formula	case	functional	remark	binding energy (positive if bound) relative to a free NH radical (charge -1 before and after) [eV]
O vacancy with added NH near the interface of SiO2 on the polar faces of 4H-SiC (model 3)	0.8 Å into the a-SiO₂ from interface 1, (0001) Si face of 4H-SiC in contact with SiO₂	r2SCAN	one site in one model; the carrier is trapped on other atoms nearby; the passivant doesn't stay bonded at the defect; its rebonding leaves an atom further out short of a bond; not checked against measurements	5.12